{"compound": "Ca2MgSe3", "space_group": "Immm", "method": "G0W0+BSE", "BSE refractive index at 589 nm": 2.422}
{"compound": "AlGa3Mg2O8", "space_group": "R3m", "system": "-2.25% biaxial strain parallel to (0001)", "method": "HSE06+BSE", "BSE refractive index at 589 nm": 1.915}
{"compound": "Ga2S2Se", "space_group": "I41md", "method": "HSE06+BSE", "BSE refractive index at 589 nm": 2.530}
{"compound": "B3 MgTe", "system": "under uniaxial strain of +2.4% in the [110] direction, other dimensions fixed", "method": "HSE06+BSE", "BSE refractive index at 589 nm": 2.782}